Calculations on N_Al in wurtzite AlN (total magnetic moment 1 μB for q = +1 and 0 μB for q = 0) with HISS (remark: other motions may carry the capture; such barriers missed their lab check, and real ones can be far lower) yield a nonradiative electron capture barrier in the Marcus approximation, charge state +1 before capture of 1.22 eV.
With DD-r²SCAN, we obtain for N_O in monoclinic HfO2 (oxygen site having 3 hafnium neighbours, mean distance 2.08 Å, excess of spin-up over spin-down worth 1 μB at charge 0 and 0 μB at charge -1, charge -1 relaxed to a metastable form) (remark: one charge is never the lowest (negative U); the host also self-traps holes; such barriers missed their lab check, and real ones can be far lower) a non-radiative hole-capture barrier by Marcus theory, starting from charge state -1 of 0.45 eV.